Calculated properties

At the r²SCAN+D3(BJ)-ATM level, triclinic NaLa2TaS4O2 [P1] shows a calculated band gap Eg of 1.89 eV.
At the r²SCAN+D3(BJ) level, ScSbSeTe2 [C2/m] shows a theoretical density of 5.537 g cm⁻³, an avg. NN distance rNN of 2.763 Å, a length of lattice vector a of 20.17 Å, a lattice parameter b of 4.044 Å, a c of 7.399 Å and a β (conventional cell) of 95.28 deg.
At the MACE-MPA-0 (machine-learned potential) level, orthorhombic Mg2PtO4 [Cmmm] shows a ΔHf of -1.95 eV/atom.
According to r²SCAN, tetragonal BeAu2Br4 [I-42m] has a minimum optical phonon frequency ω_min at the Γ point (imaginary modes negative) of -32.56 1/cm, a relative permittivity εr (electronic contribution, averaged over directions) of 4.581 and a n_avg (long-wavelength limit, mean over directions) of 2.140.
At the r²SCAN level, rhombohedral LaInTe2 [R3m] shows a highest Gamma-point phonon wavenumber of the calculated cell of 133.1 1/cm.
At the LAK level, AlB3N3P [Cm] shows a calculated direct gap Eg,dir of 1.466 eV.
At the HSE level, cubic ordered FeSi0.25Ge0.75 [Im-3m] shows an incompressibility of 231 GPa.
According to HISS, tetragonal Zr2Pt2GaBi [I-42d] has a calculated direct gap Eg,dir of 1.274 eV.
At the HSE level, tetragonal Ba2InO3Br [P4/nmm] ((001)-plane biaxial strain: +2%, cell clamped out of plane) shows a calculated band gap Eg of 3.12 eV.
According to LAK, monoclinic Zn2Ge2Bi3As [C2] (remark: doubtful: it includes the strain energy of another functional's geometry) has a ΔHf of 0.06 eV/atom.
At the r²SCAN level, orthorhombic InAl3PAs3 [Pmm2] (at p = 8 GPa) shows a calculated direct gap Eg,dir of 1.558 eV.
At the r²SCAN level, tetragonal Au2ZnSiTe4 [I-42m] shows a minimum optical phonon frequency ω_min at the Γ point (imaginary modes negative) of 19.21 1/cm.